According to DFT-r2SCAN, LiCu3S8 (space group C2/m) has a ratio of the second-largest to the largest principal plasma energy of 0.90, an avg. imaginary dielectric constant from band-to-band transitions (800–2500 nm) of 13.4, a mean absorption cross section per unit volume of a small sphere in water at wavelengths from 700 to 1350 nm of 19.1 μm² per μm³ and a mean absorption cross section per unit volume of a small sphere in water at wavelengths from 400 to 700 nm of 24.0 μm² per μm³.
At the DFT-PBEsol level, LaNiAs (space group P63/mmc) shows a volume of 19.9 Å³ per atom.
According to DFT-r2SCAN, orthorhombic NdOs₂B₂ (space group Fddd) has a ΔEf of -0.51 eV atom⁻¹.
At the r²SCAN+rVV10 level, tetragonal Zn₂SeCl₂ (space group I-4m2) shows a mass per unit volume of 3.99 g/cm^3, an E_hull (compound itself excluded from the hull) of 26 meV per atom and an energy of cohesion of 2.90 eV atom⁻¹.